Q: What does DFT (r2SCAN) give for Dy3 Mg8 [#166]?
A: The formation energy is -0.08 eV/atom.

Q: What does r2SCAN+rVV10 give for orthorhombic palladium diselenide?
A: The formation energy is -0.31 eV/atom.

Q: What does HSE06+D3 give for Rb2SnO2 [P212121]?
A: The formation energy is -1.48 eV/atom.

Task: estimate the r2SCAN+rVV10 result for WBSe [R-3m].
Answer: formation energy -0.33 eV/atom